r²SCAN+rVV10 predicts that CdGaBiSe (No. 186) has a shear modulus of 20 GPa and a Young's modulus of 53 GPa. PBEsol+DMFT at 600 K gives MnTh2N4 (No. 139) (double counting: following, bands: pbesol, kelvin: 600) a magnetic ions' share of the states at the poorer edge of the gap by DMFT, taken as 0 if there is no gap or a wide band sets it of 0.00 %. r²SCAN+rVV10 gives Mg3O2S (No. 59) a density of 3.11 g/cm³, an energy above competing phases of 110 meV/atom and a cohesive energy of 4.84 eV/atom. a fit to the RPA's screening (on r²SCAN's bands) gives potassium chlorate (No. 217) an inverse range of the screening of 1.40 Å⁻¹. r²SCAN gives Mn2Cu (No. 70) a volume of 13 Å³ per atom. r²SCAN predicts that Lu2ZnO4 (No. 31) has a volume of 13 Å³ per atom. r²SCAN gives K2Ni2(PO4)3 (No. 19) a density of 3.63 g/cm³, an energy above competing phases of 77 meV/atom and a cohesive energy of 4.85 eV/atom. r²SCAN gives Ag2Ir2O5 (Cmc21) a largest atomic moment of 0.40 μB, a magnetisation of 0.08 T, a size of the spin polarisation at Fermi level of 19 % and a lead of parallel spins over the best other order of 4 meV per magnetic atom. r²SCAN gives Nb7O8 (Cmmm) a density of 6.93 g/cm³, an energy above competing phases of 9 meV/atom, a cohesive energy of 6.85 eV/atom and a states at Fermi level of 0.22 per eV per atom. r²SCAN+U predicts that Mn2MoO6 (No. 136) has a formation energy of -1.9 eV per atom. r²SCAN gives NiPd11Tl4H3 (No. 99) a shear modulus of 43 GPa and a Young's modulus of 118 GPa. r²SCAN predicts that MnCrHf4Nb2N6 (No. 99) has a volume of 12 Å³ per atom. r²SCAN gives Ga7Al4As11 (No. 160) a formation energy of -0.5 eV per atom. r²SCAN predicts that Gd2Co7-type La2Co7 has a largest atomic moment of 1.88 μB, a magnetisation of 0.81 T, a size of the spin polarisation at Fermi level of 69 % and a lead of parallel spins over the best other order of 13 meV per magnetic atom. Experimentally, La2Co7 (P63/mmc) has a saturation moment per atom of 0.733 μB. r²SCAN gives c-hafnium oxide a bulk modulus of 271 GPa. Measurements on HfO2 (PbCl2 type, Pnma) find a bulk modulus of 340 GPa. HSE gives LiLa3HfTiO9 (No. 2) a computed band gap of 5.2 eV.